First-principles data

Ta at a Σ = 5 (001) twist boundary in fcc Cu, one impurity atom per 0.64 nm²; r2SCAN (remark: this method missed its lab check); segregation energy from a substitutional site in bulk Cu (negative if bound) (most stable site) -0.49 eV